crystal	symmetry	theory	tuned fraction of short-range exact exchange [%]	quadratic spread of the Wannier function used to tune the functional [Å²]
orthorhombic TaHf2Mg2LiN6	Fddd	an optimally tuned hybrid (PBE-based)	18.2	1.88
CsAlO(TeO3)	Cmc21	an optimally tuned hybrid (PBE-based)	34.6	1.00
trigonal Cd2RaAs2	P-3m1	an optimally tuned hybrid (PBE-based)	24.5	4.19
monoclinic TlSbO4	P2/c	an optimally tuned hybrid (PBE-based)	21.0	0.86
orthorhombic Zn5Cd2Cu2GeS10	Pmm2	an optimally tuned hybrid (PBE-based)	34.8	2.42
orthorhombic CBTS	I222	an optimally tuned hybrid (PBE-based)	28.5	0.63
tetragonal ordered Ga0.5Al0.5Sb	I-42d	an optimally tuned hybrid (PBE-based)	27.4	3.93
Na2Pb2TeSe2	R-3m	an optimally tuned hybrid (PBE-based)	24.4	5.49
β-lithium orthotantalate	-	an optimally tuned hybrid (PBE-based)	28.4	1.01
trigonal Zn2SrAs2	P-3m1	an optimally tuned hybrid (PBE-based)	24.9	3.91
ilmenite CdSnO3	R-3	an optimally tuned hybrid (PBE-based)	23.4	0.99
Li6TeS2	Immm	an optimally tuned hybrid (PBE-based)	45.2	2.70
orthorhombic CdNaP	Pnma	an optimally tuned hybrid (PBE-based)	19.5	3.88
orthorhombic AlZn7OF15	Pmm2	an optimally tuned hybrid (PBE-based)	34.0	0.87
chalcopyrite copper aluminum disulfide	-	an optimally tuned hybrid (PBE-based)	25.9	3.14
trigonal SnThLiP3	P-3m1	an optimally tuned hybrid (PBE-based)	20.1	3.70